Q: What does r²SCAN+U give for double perovskite Tb2NiMnO6?
A: The mh at 3° to the (001) plane normal is 1.3 m₀, the mh* along b is 2.5 m₀ and the effective hole mass along a direction 3° from the a axis is 3.0 m₀.